Task: estimate the hybrid DFT (HSE06) result for Sn4Bi2P [R-3m].
Answer: computed band gap 0.00 eV

Task: estimate the mBEEF result for Ga2Al6N6AsP [Cm, #8].
Answer: computed band gap 0.00 eV

Task: estimate the hybrid DFT (HSE06) result for the AgAl6 (11-20) surface [R-3m, #166] (4.3 Å thin film).
Answer: computed band gap 0.00 eV

Q: What does DFT (r2SCAN) give for the La2Cu3Si (10-10) surface [P6_3/mmc, #194] (4.8 Å thin film)?
A: The computed band gap is 0.00 eV.

Q: What does hybrid DFT (HSE06) give for the (110) surface of Ta3Ru2Al [P4/mmm] (8.4 Å film)?
A: The computed band gap is 0.00 eV.

Task: estimate the DFT-PBEsol result for RhNiCu2 [I-4m2, #119].
Answer: computed band gap 0.00 eV

Q: What does HISS give for the BaNiAuP (100) surface [P4/nmm, #129] (5.8 Å thin film)?
A: The computed band gap is 0.00 eV.

Task: estimate the hybrid DFT (HSE06) result for a (100)-oriented film of ZrIrSi (approximately 13 Å thick, with Sn on the outermost Si sites).
Answer: computed band gap 0.00 eV

Task: estimate the PBEsol+DMFT result for the TiCoNi2Al2 (010) surface [Cmmm, #65] (6.2 Å thin film).
Answer: computed band gap 0.00 eV

Task: estimate the DFT-PBEsol result for the Hg4ZnSe2Te3 (11-20) surface [R3m, #160] (4.4 Å thin film).
Answer: computed band gap 1.40 eV

Task: estimate the DFT (r2SCAN) result for ZrPdGe [Cmc2_1, #36].
Answer: computed band gap 0.00 eV

Q: What does HSE12s give for TaAu2 [Cmmm, #65]?
A: The computed band gap is 0.00 eV.